Calculated properties

formula & symmetry & method & total magnetic moment per atom [μB/atom] \\
\hline
HgPtTe & F-43m & r2SCAN+rVV10 & 0.0 \\
Heusler ScPd2Sn & - & r2SCAN & 0.0 \\
ScMo(BO3)2 & R-3, rhombohedral & r2SCAN & 0.0 \\
HfZrBr8 & P2, monoclinic & r2SCAN+rVV10 & 0.0 \\
Cu2Ta4O11 & Ama2 & r2SCAN & 0.0 \\
Lu3Pd7Au2 & P4/mmm, tetragonal & r2SCAN+rVV10 & 0.0 \\
MgCu4As2 & P42/mnm, tetragonal & PBEsol & 0.0 \\
LaFeF6 & R-3, rhombohedral & r2SCAN+U & 0.0 \\
LiBa2InTe3 & P63mc, hexagonal & r2SCAN+rVV10 & 0.0 \\
MgBeTe2 & P-4m2, tetragonal & r2SCAN+rVV10 & 0.0 \\
Ca2Y6SbSe7 & Fm-3m & r2SCAN & 0.0 \\
Nb2Mo2C3 & Pmn21 & r2SCAN & 0.0 \\